{"compound": "pyrochlore Ti2Y2O7", "measured": "density = 5.03 g/cm³ (pyrochlore, directly measured density)", "method": "r2SCAN", "density ρ [g/cm3]": 4.98, "signed distance to the hull of all other phases (positive above) [meV atom⁻¹]": 9, "E_coh [eV per atom]": 7.05}
{"compound": "Fe3Ge", "space_group": "Pm-3m", "method": "revTPSS", "density ρ [g/cm3]": 8.64, "density of states at the Fermi level [per eV per atom]": 0.61}
{"compound": "NbTi2Zr2Sr5N10", "space_group": "P4", "method": "r2SCAN+rVV10", "density ρ [g/cm3]": 5.06, "signed distance to the hull of all other phases (positive above) [meV atom⁻¹]": 42, "E_coh [eV per atom]": 5.88, "density of states at the Fermi level [per eV per atom]": 0.09}
{"compound": "Be4Pd2Se5S", "space_group": "P-4m2", "method": "r2SCAN", "density ρ [g/cm3]": 5.13, "signed distance to the hull of all other phases (positive above) [meV atom⁻¹]": 29, "E_coh [eV per atom]": 4.02}
{"compound": "InCsTe2", "space_group": "I4/mcm", "method": "r2SCAN+rVV10", "density ρ [g/cm3]": 5.38, "signed distance to the hull of all other phases (positive above) [meV atom⁻¹]": -71, "E_coh [eV per atom]": 3.03}
{"compound": "In3AgHo2", "space_group": "P3m1", "method": "r2SCAN", "density ρ [g/cm3]": 8.88, "signed distance to the hull of all other phases (positive above) [meV atom⁻¹]": -12, "density of states at the Fermi level [per eV per atom]": 0.17}
{"compound": "Zn2Sc2O", "space_group": "Fd-3m", "method": "r2SCAN+rVV10", "density ρ [g/cm3]": 4.23, "signed distance to the hull of all other phases (positive above) [meV atom⁻¹]": 326, "E_coh [eV per atom]": 4.18, "density of states at the Fermi level [per eV per atom]": 0.46}
{"compound": "AgBaO2", "space_group": "P4/mmm", "method": "r2SCAN", "density ρ [g/cm3]": 6.87, "signed distance to the hull of all other phases (positive above) [meV atom⁻¹]": -17, "E_coh [eV per atom]": 4.27, "density of states at the Fermi level [per eV per atom]": 0.15}
{"compound": "Mn3MgCu2O8", "space_group": "R-3m", "method": "r2SCAN+U", "density ρ [g/cm3]": 5.17, "density of states at the Fermi level [per eV per atom]": 0.116}
{"compound": "Cs2Cl", "space_group": "P4/mmm", "method": "vdW-DF3-opt2", "density ρ [g/cm3]": 2.79, "signed distance to the hull of all other phases (positive above) [meV atom⁻¹]": 41, "density of states at the Fermi level [per eV per atom]": 0.42}
{"compound": "NaB7PO2N7F2", "space_group": "P-1", "method": "r2SCAN+rVV10", "density ρ [g/cm3]": 2.00, "signed distance to the hull of all other phases (positive above) [meV atom⁻¹]": 41, "E_coh [eV per atom]": 6.25}
{"compound": "Zr3Tm", "space_group": "P63/mmc", "method": "r2SCAN", "density ρ [g/cm3]": 7.42, "density of states at the Fermi level [per eV per atom]": 0.65}